When monolayer MoSe2 supported by a polar CuBiP2Se6 monolayer ((2×2) on (1×1), polar sheet strained to be commensurate, on flipping its out-of-plane polarisation from away to towards MoSe2) is calculated with HSE06-D3(BJ) on r2SCAN+rVV10 geometries (remark: not checked against measurements), the change in electrostatic potential difference (top vacuum minus bottom vacuum) is 0.581 V.